{"formula": "α-Al2O3", "sg": "R-3c", "case": "C on O's site, charge +3, spin 1/2, about C1 symmetry, nucleus: Al with 5 O at 1.85 to 1.97 Å and 1 C at 2.18 Å, 2.18 Å from the atom with the most spin", "xc": "DD-PBE0 on HSE06 geometries", "e²qQ/h of ²⁷Al [MHz]": 5.25, "Voronoi atomic spin population ρ [electrons]": 0.030}
{"formula": "wurtzite aluminum nitride", "sg": "#186", "case": "complex of H in an interstitial position and H in an interstitial position (Hᵢ–Hᵢ), charge -1, spin 1/2, about C3v symmetry, nucleus: Al with 4 N at 1.88 to 1.89 Å, 3.83 Å from the atom with the most spin, mean of 3 alike", "xc": "DFT-HSE06", "remark": "this charge is never the stable one", "e²qQ/h of ²⁷Al [MHz]": 0.60, "Voronoi atomic spin population ρ [electrons]": 0.003, "PAW-sphere p spin population of the atom [electrons]": 0.001, "integrated d spin density inside the atomic PAW sphere [electrons]": 0.001}